Computed values

1. Ga3Bi2 (space group R-3c): r2SCAN+rVV10 abs(C_Q) for Bi 253 MHz, highest Bi NQR frequency 42.2 MHz
2. BaPd2Al (space group R-3m): r²SCAN abs(C_Q) for Pd 114 MHz, highest Pd NQR frequency 34.2 MHz, EFG V_zz (Al) 3.30 ×10²¹ V/m², quadrupole asymmetry parameter for aluminum 0.00, abs(C_Q) for Al 11.7 MHz, highest Al NQR frequency 3.51 MHz
3. Sc4Pd2Zn (space group R-3m): r²SCAN abs(C_Q) for Zn 0.602 MHz, highest Zn NQR frequency 0.181 MHz
4. SrPd4Ag8 (space group I4/mmm): r²SCAN abs(C_Q) for Pd 84.9 MHz, highest Pd NQR frequency 23.0 MHz
5. HfNi4Al3 (space group P4/mmm): r²SCAN abs(C_Q) for Ni 3.50 MHz, highest Ni NQR frequency 1.75 MHz
6. CaNiAu (space group Imma): r²SCAN abs(C_Q) for Ni 9.39 MHz, highest Ni NQR frequency 5.27 MHz
7. CaPd3Zn2 (space group P6/mmm): r²SCAN abs(C_Q) for Pd 179 MHz, highest Pd NQR frequency 52.3 MHz, EFG V_zz (Zn) -7.18 ×10²¹ V/m², quadrupole asymmetry parameter for zinc 0.00, abs(C_Q) for Zn 21.2 MHz, highest Zn NQR frequency 6.35 MHz
8. V2MoMn3B4 (space group Amm2): r²SCAN abs(C_Q) for Mo 1.32 MHz, highest Mo NQR frequency 0.370 MHz
9. Ca2MgRu2 (space group Immm): r²SCAN abs(C_Q) for Mg 16.7 MHz, highest Mg NQR frequency 4.86 MHz, EFG V_zz (Ru) 19.0 ×10²¹ V/m², quadrupole asymmetry parameter for ruthenium 0.05, abs(C_Q) for Ru 212 MHz, highest Ru NQR frequency 63.5 MHz
10. CaAlSiH (space group P3m1): r²SCAN abs(C_Q) for Al 7.18 MHz, highest Al NQR frequency 2.15 MHz, EFG V_zz (Si) -0.54 ×10²¹ V/m², quadrupole asymmetry parameter for silicon 0.00, EFG V_zz (H) 0.45 ×10²¹ V/m², quadrupole asymmetry parameter for hydrogen 0.00
11. Sr2MgCu3As4 (space group P-4m2): r²SCAN abs(C_Q) for Mg 0.464 MHz, highest Mg NQR frequency 0.139 MHz
12. Hf2CuGe (space group P2_1/m): r²SCAN abs(C_Q) for Ge 3.68 MHz, highest Ge NQR frequency 0.567 MHz